Simulation summary

| Formula | System | Functional | Remark | Result |
|---|---|---|---|---|
| H/Si(001)-(2×1) (fully covered apart from the reacting sites) | gain peak (mostly the Sb-H stretch of SbH2 bonded to Ge) in the infrared difference spectrum (after less before, reacting groups only, field normal to the surface, 20 cm-1 line width) of the step SbH3(g) → SbH2* + H* (at the two atoms of one dimer (bare Ge and bare Ge)), lateral cell size 2.4 nm² | r²SCAN+rVV10 | not checked against measurements; the product may have lower forms | ΔI_IR gained per cell (equal-height single line) 10 km/mol |
| the reaction cyclo[C(O)CCH2CHCCCH2CH2]* → cyclo[C(O)CCHCHCCCH2CH2]* + H* on Ir(100) | - | harmonic transition-state theory on rev-vdW-DF2 | this method missed its lab check on barriers | log10 of the forward rate constant in s⁻¹ at 200 °C 7.6; log10 of the forward rate constant in s⁻¹ at 300 °C 8.6; log10 of the forward rate constant in s⁻¹ at 400 °C 9.4; log10 of the site-normalized backward rate constant in s⁻¹ at unit coverages, 300 °C 6.2 |
| amorphous Al2O3 between Mo(110) electrodes with 6.2 more O per nm² | O atom (bonded to 2 Al at 1.81 to 1.84 Å and 1 Mo at 2.16 Å; 2.7 Å from the defect's centre; 1.9 Å into the amorphous Al2O3 from the electrode's outer plane) at interstitial O (1.1 Å outside the electrode's outer plane) in a stack | PBEsol ΔSCF on r²SCAN geometries | atoms' shifts narrowly missed their lab check; one small model of the interface; the stack has a lower, rebuilt form; the oxide's binding energies are probably too high | O 1s BE (vs. E_F, calibrated to one measured line) 530.63 eV |
| N,H-codoped tetragonal ZrO2 (P42/nmc) with anion-site fractions of 1.56% N and 1.56% H | supercell of Zr32O62NH, σ_ij = 0 for all components | DFT-LDA | not checked against measurements | shortest lattice parameter of the pseudocubic cell 5.030 Å; intermediate edge length of the pseudocubic cell 5.032 Å; maximum pseudocubic lattice parameter 5.107 Å |